First-principles data

We ran r2SCAN+rVV10 on RbIrCl6 (R-3m, rhombohedral) and found that its average Rb Bader charge is 0.88 e, its average Ir Bader charge is 1.39 e and its average Cl Bader charge is -0.38 e.

When Zr3PtGa3 (C2/m, monoclinic) is calculated with r²SCAN, the Re εr at 633 nm wavelength is 0.95 and the ε2 at 633 nm is 19.

We ran r2SCAN+rVV10 on Sr5Bi3N (I4/mcm, tetragonal) and found that its Bi 6s PDOS per atom integrated over occupied states is 1.8, its centroid of the occupied Bi 6s PDOS (E_VBM = 0) is -9.83 eV, its Bi 6p PDOS per atom integrated over occupied states is 4.5, its centroid of the occupied Bi 6p PDOS (E_VBM = 0) is -1.24 eV, its N 2p PDOS per atom integrated over occupied states is 4.8 and its centroid of the occupied N 2p PDOS (E_VBM = 0) is -0.49 eV.

When Th2ScB6C3 (P6/mmm, hexagonal) is calculated with r²SCAN, the mean imaginary part of the interband dielectric function from 800 to 2500 nm is 23.

When MoPt9Sn2 (P4/mmm, tetragonal) is calculated with r²SCAN, the heat of formation is -0.31 eV per atom.

We ran r2SCAN+rVV10 on AgGe3Te4 (Imm2, orthorhombic) and found that its unscreened Drude ħω_p is 3.92 eV, its lowest unscreened intraband plasma energy over electric-field directions is 2.92 eV, its lowest plasmon energy ħω_pl is 16.43 eV, its Q_LSP (−ε′/ε″) at 633 nm is 0.14, its total solar absorptance of an opaque surface is 34 % and its visible light transmittance of a 10 nm film is 11 %.

We ran r²SCAN on DyNi4Si (Cmmm, orthorhombic) and found that its heat of formation is -0.61 eV per atom.

When La5MgAg4 (P4/mmm, tetragonal) is calculated with r²SCAN, the La 5d PDOS per atom integrated over occupied states is 2.4, the centre of gravity of the occupied La 5d states with respect to the Fermi energy is -1.51 eV, the La 4f PDOS per atom integrated over occupied states is 0.1, the centre of gravity of the occupied La 4f states with respect to the Fermi energy is -1.29 eV, the Ag 4d PDOS per atom integrated over occupied states is 9.7 and the centre of gravity of the occupied Ag 4d states with respect to the Fermi energy is -5.03 eV.

When Rb2OsO2F4 (C2/m, monoclinic) is calculated with r²SCAN, the average Rb Bader charge is 0.92 e, the average Os Bader charge is 2.68 e, the average O Bader charge is -0.85 e and the average F Bader charge is -0.70 e.

We ran r²SCAN on Y2NbRh3 (R-3m, rhombohedral) and found that its heat of formation is -0.76 eV per atom.

We ran r²SCAN on YSc5Zn4 (P4/mmm, tetragonal) and found that its electric field gradient Vzz at Y is -6.16 ×10²¹ V/m² and its asymmetry parameter of the electric field gradient at Y is 0.00.

When Ba2Au4InSi3 (P-4m2) is calculated with r²SCAN, the atomic volume is 22.4 A^3/atom.

We ran r2SCAN+rVV10 on SrPt4Bi12 (Im-3) and found that its CIELAB lightness L* is 82, its redness (a*) is -1, its b* is 3 and its C* (CIELAB color) is 3.

We ran r²SCAN on FePtP (P4/nmm, tetragonal) and found that its reflectivity (450 nm) is 46 %, its reflectivity (550 nm) is 45 %, its reflectivity (633 nm) is 46 % and its reflectivity (650 nm) is 47 %.

When CsAmS2 (R-3m, rhombohedral) is calculated with r2SCAN+rVV10, the average Bader volume per Cs atom is 36.4 Å3, the average Bader volume per Am atom is 20.6 Å3 and the average Bader volume per S atom is 31.6 Å3.

We ran r²SCAN on RbAuC2 (P4/mmm) and found that its heat of formation is 0.13 eV per atom.